Compound; Symmetry; System; Functional; Remark; Result
amorphous SiO2 with 4.1 F atoms/nm²; -; N atom (bonded to 3 C, and to Si of the surface) of intact adsorbed NMe3, coverage = 0.69/nm2; r²SCAN ΔSCF on r²SCAN+rVV10 geometries; "not checked against measurements; one small patch, and a learned potential made the glass; the surface is metastable, as it has a lower form"; "core-level N 1s binding-energy shift (relative to N bonded to 3 C in gaseous NMe3) 1.96 eV; initial-state part of the N 1s shift (relative to N bonded to 3 C in gaseous NMe3) 2.92 eV; final-state (screening) part of the N 1s shift (relative to N bonded to 3 C in gaseous NMe3) -0.96 eV"
antipolar orthorhombic (Pbca) ZrO2 with Sr on 6.25% of the cation sites and compensating vacancies on 3.12% of the O sites; -; clamped to the polar phase's (111) plane at +2% biaxial strain, in its own lowest orientation, one quasi-random Zr30Sr2O62 cell; r2SCAN; not checked against measurements; "smallest pseudocubic lattice constant 5.119 angstrom; pseudocubic lattice parameter bpc, with apc ≤ bpc ≤ cpc 5.189 angstrom; maximum pseudocubic lattice parameter 5.332 angstrom"
amorphous indium gallium oxide with an atomic In:Ga ratio of 1:2; -; "O atom (bonded to 2 In and 2 Ga; 2.80 Å from the defect) at an O vacancy holding two H (charge 0; as two H on metals; the missing O was bonded to 3 Ga; nearest metals Ga at 1.9 Å, Ga at 2.3 Å, Ga at 2.4 Å, Ga at 2.9 Å and Ga at 3.0 Å)"; LAK on r²SCAN geometries; "such values missed their lab check; a learned potential made the glass"; ¹⁷O C_Q 4.15 MHz
amorphous In2O3; -; "O atom (bonded to 4 In; 2.30 Å from the defect) at an O vacancy (charge +2; the missing O was bonded to 4 In; nearest metals In at 2.1 Å, In at 2.1 Å, In at 2.6 Å, In at 3.0 Å and In at 3.5 Å)"; r2SCAN; "not checked against measurements; a learned potential made the glass; without the cell's charged background, about 0.2 eV higher per unit of positive charge; with the core hole its sign may differ"; "initial-state O 1s core-level binding energy shift relative to the O average in the defect-free film 0.48 eV; defect-induced initial-state shift in the O 1s binding energy of the same atom 0.44 eV"
α-quartz GeO2; P3_121, No. 152; substitutional aluminum impurity at the germanium site next to hydrogen at an interstitial site (Al_Ge–H_i), ground-state configuration in each charge state; HSE06; not checked against measurements; "relaxation volume ΔV_rel of the 0 charge state 6.0 Å³; formation energy sensitivity to equibiaxial tensile strain in the (001) plane for the defect with charge 0, ∂E_form/∂ε -23 meV/%; strain derivative of the defect formation energy for uniaxial stress along [100] (tensile strain positive), charge state 0, minimum over defect orientations -24 meV/%; dE_f/dε for uniaxial stress ∥ [100] (ε > 0 in tension, q = 0, max. over orientations) 10 meV/%"
bare InP(110); -; etch step CF3I(g) → CF3 (on 1 In) + I (on 1 P) (CF3I breaking its C-I bond), 1.47 nm² cell; ωB97M-V//r²SCAN+rVV10; not checked against measurements; "forward activation barrier starting from the adsorbed reactant 1.22 eV; relative energy of the transition state, with the separated reactants as zero 0.64 eV; transition-state energy relative to the final state, ETS − EFS 1.37 eV"
amorphous Al2O3 with 7.2 F atoms/nm²; -; "Cl atom (in Cl2HSi; bonded to Si; one of 2 alike) of reacted SiHCl3 (split into Cl2HSi (on O) and Cl (on Al)), coverage = 0.90/nm2"; PBEsol ΔSCF on r²SCAN+rVV10 geometries; "not checked against measurements; one small patch, and a learned potential made the glass; the surface is metastable, as it has a lower form; other products may be lower"; chemical shift ΔEb of the chlorine 2p3/2 binding energy relative to chlorine bonded to silicon in SiHCl3 vapour -0.51 eV
S diffusion along the Σ9 (114)[1-10] STGB in bcc Mo; -; -; RPBE; the same calculation in r2SCAN missed its lab check; E_segr vs the solute in its ground-state site in bulk Mo (<0 = bound) -2.55 eV
homogeneous gas-phase protolytic reaction between SiH2Br2 and H2 producing SiH3Br and HBr; -; -; ωB97M-V//ωB97X-D3(BJ); -; "transmission coefficient κ (Eckart tunneling, highest TS, 100 °C) 1.4; transmission coefficient κ (Eckart tunneling, highest TS, 200 °C) 1.2; transmission coefficient κ (Eckart tunneling, highest TS, 300 °C) 1.1; transmission coefficient κ (Eckart tunneling, highest TS, 400 °C) 1.1"
amorphous Ga-Zn oxide (Ga:Zn = 1:1); -; "Ga atom (bonded to 4 O; 3.59 Å from the defect) at an O vacancy (charge 0; the missing O was bonded to 2 Ga and 1 Zn; nearest metals Ga at 1.7 Å, Zn at 1.9 Å, Ga at 2.9 Å, Ga at 3.0 Å and Ga at 3.6 Å)"; r2SCAN; "such values missed their lab check; a learned potential made the glass; includes a lasting rearrangement of the glass"; "nuclear quadrupole coupling constant C_Q of ⁷¹Ga -18.9 MHz; quadrupolar asymmetry 0.30"
MoO2Cl2 adsorbed on a clean 4H-SiC (11-20) slab; -; molecular adsorption, coverage 0.93 nm⁻²; rev-vdW-DF2//r²SCAN+rVV10; "the same calculation in r2SCAN+rVV10 missed its lab check; partly dissociated, with a bond stretched by over 18%"; adsorption energy E_ads (negative = exothermic) -4.34 eV
amorphous In-Ga-Zn oxide (In:Ga:Zn = 2:1:3); -; "O atom (neighbours Zn at 1.88 Å (which has 4 O), Zn at 1.91 Å (4 O), Zn at 1.93 Å (4 O); 2.98 Å from the defect) at an O vacancy (charge 0; the missing O was bonded to 2 In, 1 Ga and 1 Zn; nearest metals In at 2.3 Å, In at 2.4 Å, Zn at 2.5 Å, Ga at 3.0 Å and Zn at 3.2 Å)"; r²SCAN with a full core hole; "such values missed their lab check; a learned potential made the glass"; "change in oxygen K-edge X-ray absorption onset energy from that of the same atom without the defect -0.44 eV; O K-edge XANES centroid shift (same atom, with defect minus without) -0.05 eV"
zinc-blende GaAs; F-43m; S on As's site next to Zn on Ga's site, in its lowest form at each charge; DD-r²SCAN; -; "lowest eigenvalue of the elastic dipole tensor in charge state 0 (positive for lattice expansion) -2.4 eV; intermediate eigenvalue of the elastic dipole tensor in charge state 0 (positive for lattice expansion) -2.1 eV; largest eigenvalue of the defect force-dipole tensor at charge 0 (positive when the defect expands the lattice) -2.1 eV"
hydroxylated monoclinic HfO2(-111), with 2.3 terminal OH and 2.3 bridging OH per nm²; -; "O atom (in C4H11O3Si; bonded to C and Si, and to Hf of the surface; one of 2 alike) of the adsorbed product of the step O-Si(OEt)3* + H2O → O-Si(OH)(OEt)2* + EtOH (earlier: Si(OEt)4 binds at O-H and loses OEt as EtOH), coverage 0.76 per nm²"; PBEsol ΔSCF on r²SCAN+rVV10 geometries; "not checked against measurements; the product may have lower forms"; O 1s core-electron binding energy shift (ΔCEBE) relative to O bonded to C and Si in the free TEOS molecule -0.34 eV
the gas-phase protolysis TiH2Br2 + H2 → TiH3Br + HBr; -; -; collision-limit rate theory on CCSD(T)//ωB97X-D3(BJ); "the same calculation in ωB97M-V missed its lab check on rates; no saddle was found, and the real rate may be far lower"; "log10 of an upper bound on the high-pressure-limit rate coefficient in cm³ molecule⁻¹ s⁻¹ at 100 °C -37.2; log10 of an upper bound on the high-pressure-limit rate coefficient in cm³ molecule⁻¹ s⁻¹ at 200 °C -31.1; log10 of an upper bound on the high-pressure-limit rate coefficient in cm³ molecule⁻¹ s⁻¹ at 300 °C -27.1; log10 of an upper bound on the high-pressure-limit rate coefficient in cm³ molecule⁻¹ s⁻¹ at 400 °C -24.2"
Si-I; -; tellurium on a lattice site next to tellurium on a lattice site (TeSi–TeSi), spin state with total moment 1 μB for defect charge +1 and 0 μB for defect charge 0; r2SCAN; "depends on the cell's size; such values missed their lab check"; "relaxation energy in charge state +1, from the equilibrium geometry of charge state 0 0.01 eV; Huang–Rhys factor for lattice relaxation after the charge-state change 0 → +1, evaluated in charge state +1 1.1; effective phonon energy at charge +1, +1/0 configuration coordinate 12 meV; relaxation energy in charge state 0, from the equilibrium geometry of charge state +1 0.01 eV; Huang–Rhys factor for lattice relaxation after the charge-state change +1 → 0, evaluated in charge state 0 1.0; effective phonon energy at charge 0, +1/0 configuration coordinate 11 meV"
calcium oxide CaO; Fm-3m, No. 225; under uniaxial tension along [110], all other stress components relaxed; r2SCAN; past the first instability in r2SCAN; "smallest calcium–oxygen separation at maximum stress between atoms that were neighbours at zero strain 2.24 angstrom; longest Ca-O distance at maximum stress among pairs that are neighbours in the undeformed lattice 2.78 angstrom"
gas-phase dissociation Ni(vtms)(CO)3⁺ → Ni(CO)3⁺ + SiMe3(vinyl); -; vtms: vinyltrimethylsilane; ωB97M-V//ωB97X-D3(BJ); "not checked against measurements; far from the other functionals; the double hybrid and the other functionals disagree"; E_diss at 0 K 1.33 eV
an As dangling bond (backed by two Ga and one Al) with added F near the interface of Al2O3 on As-terminated GaAs(001); -; 1.0 Å into the GaAs from interface 2, the lower As-terminated (001) face of GaAs against Al2O3; TASK; "one site in one model; a lower structure may be missing; the passivant doesn't stay bonded at the defect; includes a wider rearrangement of the stack; the defect moves or rebonds away from this site; the same calculation in HSE06 missed its lab check"; -1/-2 trap level above the GaAs valence band edge 0.77 eV
amorphous gallium zinc oxide with an atomic Ga:Zn ratio of 5:1; -; "Ga atom (neighbours O at 1.83, 1.84, 1.84 and 1.87 Å; nearest metal Ga at 2.86 Å; 2.46 Å from the defect) at an O vacancy (charge +2; the missing O was bonded to 3 Ga; nearest metals Ga at 2.2 Å, Ga at 2.4 Å, Ga at 2.5 Å, Ga at 2.5 Å and Ga at 2.8 Å)"; LAK on r²SCAN geometries; "such values missed their lab check; a learned potential made the glass; includes a lasting rearrangement of the glass"; "nuclear quadrupole coupling constant C_Q of ⁷¹Ga 10.5 MHz; quadrupolar asymmetry 0.30"
pristine CoSi2(111) slab with Si-Co-Si trilayer termination after O adsorption at 16.4 per nm²; -; reaction 1/2 O2(g) → O(surface), 1.10 nm² supercell; rev-vdW-DF2//r²SCAN+rVV10; "not checked against measurements; a rebuilt layer, which a real surface needn't reach; the slab may be too thin"; "mean ΔE_rxn from zero up to this coverage -4.00 eV; avg. reaction energy, initial coverage 12.8 nm⁻², final coverage as stated -4.22 eV"
bare Ti(0001); -; "surface Ti atom (bonded to H and 9 Ti, and to O of the adsorbate; 0.2 Å above the adsorbate-free surface's top heavy atom) beside reacted HCOOH (split into CHO2 (on Ti) and H (on Ti)), coverage 0.84 per nm²"; r²SCAN+rVV10; other products may be lower; "d(Ti–H) 2.00 angstrom; shortest Ti–Ti bond 2.71 angstrom; longest Ti-Ti bond distance 3.09 angstrom; Ti–O bond length to the adsorbate 2.20 angstrom"
anatase TiO2; I41/amd; interstitial Ru, in the lowest form on its migration path; r2SCAN; not checked against measurements; "defect relaxation volume in charge state +2 at EF = E_VBM 12.4 Å³; relaxation volume for q = +2, EF at the CBM 11.3 Å³"
a-InGaZnO4 at a low density of 5.24 g/cm³; -; O atom (neighbours Ga at 1.85 Å (which has 4 O), Zn at 2.10 Å (4 O), In at 2.22 Å (5 O), In at 2.25 Å (5 O)), quenched structure 7, no defects, broadening of 1 eV, energy axis shifted so the ZnO peak matches experiment; r²SCAN with half a core hole; "such values missed their lab check; a learned potential made the glass"; "leading-edge position of the O K-edge XAS at σ_abs = 0.25 Mb 532.16 eV; spectral centroid Ec of the oxygen K-edge absorption in the range 528 to 548 eV 538.76 eV; energy of the 1st of 4 peaks in the oxygen K-edge X-ray absorption spectrum 534.1 eV; O K-edge XAS peak position (peak 2 of 4) 536.8 eV; energy position of peak 3 of 4 in the O K-edge absorption spectrum 539.2 eV; 4th peak energy in O K-XANES (of 4 peaks) 541.4 eV"